We ran r²SCAN on Zn solute at the (11-23)[1-100] symmetrical tilt grain boundary in hcp Ru (replacing Ru at the most compressed boundary site, coverage of one solute atom per 0.83 nm²) (remark: this method missed its lab check) and found that its segregation energy from a substitutional site in bulk Ru (negative if bound) is -0.27 eV.